When aqueous-phase Al–O bond scission by HF + H3O⁺ in the Al2O3 model cluster AlCl2(H2O)-OAl(OH)2(H2O) (with 3 extra waters treated explicitly, 1 mol L⁻¹ preassembled etchant, metal first coordinates the incoming group) is calculated with PBE0-D3(BJ)/SMD//B3LYP-D4 (remark: this method missed its lab check; includes the metal's uptake of water; the metal may hold too few waters; forms with a further bridge, which can be much lower, were left out), the G(reactant complex) − G(separated reactants) at 25 °C is -60.5 kJ/mol, the Gibbs free energy of the first transition state (Al-F bond formation and H transfer) relative to the separated reactants at 25 °C is -33.8 kJ/mol, the Gibbs energy with respect to the infinitely separated reactants of the intermediate with the bond intact and a new group other than water coordinated to the metal at 25 °C is -84.5 kJ/mol, the relative free energy of TS2 at 25 °C (Al-O cleavage, separated reactants taken as zero) is -47.0 kJ/mol and the ΔG of the product complex vs. separated reactants (25 °C) is -61.2 kJ/mol.

When Si–N bond cleavage in Si(CH3)(NH2)2-NHSiH3 (a cluster model of SiCN) by aqueous F⁻ in the presence of NH4⁺ (microsolvated by 3 additional H2O, c(preassociated etchant) = 1 mol/L, associative path) is calculated with LC-ωPBE-D3(BJ)/SMD//B3LYP-D4 (remark: this method missed its lab check), the G(reactant complex) − G(separated reactants) at 25 °C is 16.7 kJ/mol, the Gibbs free energy of the first transition state (Si-F bond formation) relative to the separated reactants at 25 °C is 43.1 kJ/mol, the Gibbs free energy of the first intermediate (adduct) relative to the separated reactants at 25 °C is -4.8 kJ/mol, the Gibbs energy ΔG of the 2nd intermediate (addition complex) relative to the infinitely separated reactants at 25 °C is 58.0 kJ/mol, the free energy of the third activated complex (H transfer) relative to the sum of the individual reactant free energies at 25 °C is 53.9 kJ/mol and the Gibbs free energy change for forming the third intermediate (adduct) from the isolated reactants at 25 °C is 32.0 kJ/mol.

We ran ωB97M-V/SMD//B3LYP-D4 on the aqueous cleavage of the Si-C bond of SiF3-CH=CH2 (a cluster model of a low-k film, as made or after a plasma) by acid hydrolysis with H3O⁺ (3 further explicit waters, etchant at 1 mol/L, associative path) (remark: this method missed its lab check; probably too high, as the hydronium must stay beside the bond) and found that its G(reactant complex) − G(separated reactants) at 25 °C is 36.7 kJ/mol, its Gibbs energy of the addition intermediate at 25 °C measured from the isolated reactants is 56.6 kJ/mol, its Gibbs energy of the second transition state relative to the separated reactants (Si-O forms, Si-C breaks and 2 H transfers, 25 °C) is 148.4 kJ/mol and its ΔG of the product complex vs. separated reactants (25 °C) is -35.3 kJ/mol.

We ran PBE0-D3(BJ)/SMD//B3LYP-D4 on the aqueous cleavage of the Ge-Ge bond of Ge(GeH3)(OH)2-GeH3 (a cluster model of germanium) by OH⁻ (no further explicit waters, etchant at 1 mol/L, associative path) (remark: this method missed its lab check; with so few waters the separated reactants lie too high, so the etchant seems too reactive) and found that its G(reactant complex) − G(separated reactants) at 25 °C is -30.6 kJ/mol, its Gibbs free energy of the first transition state (Ge-O bond formation and H transfer) relative to the separated reactants at 25 °C is 8.0 kJ/mol, its Gibbs free energy of the first intermediate (adduct) relative to the separated reactants at 25 °C is -13.6 kJ/mol, its G(TS2) − G(separated reactants) for the Ge–Ge bond-breaking step at 25 °C is -1.1 kJ/mol, its second-intermediate free energy referenced to the free reactants (bond broken, entering group bonded to the centre, 25 °C) is -8.0 kJ/mol and its free energy of the third activated complex (H transfer) relative to the sum of the individual reactant free energies at 25 °C is 21.4 kJ/mol.